Formula, System, Method, Remark, Result
"disordered RuO2 layer on Ru(0001), with 3.8 OH per nm² (a model of ruthenium's native oxide), carrying the product of O-H* + RuO4 → O-RuO3(OH)*", "H2 adsorbed, 1.57 nm² cell", r2SCAN+rVV10, one patch of a glass that a learned potential made; the reference surface relaxed to a lower form, shortest distance from the molecule's H to the surface's Ru 1.97 Å; elongation of the molecule's most stretched H-H bond on adsorption 6 %; net Bader charge of the adsorbed molecule 0.07 e
pristine Ru(0001), "tetrakis(dimethylamido)hafnium adsorbed on a full inhibitor layer of phenol (bound by phenol → C6H5O* + ½ H2; 2.5 per nm²), less one molecule per cell,, 1.57 nm² cell", r2SCAN+rVV10, -, shortest distance from the molecule's H to the surface's Ru 2.71 Å; height of the precursor's Hf above the undisturbed layer's top heavy atom 3.1 Å; net Bader charge of the adsorbed molecule 0.00 e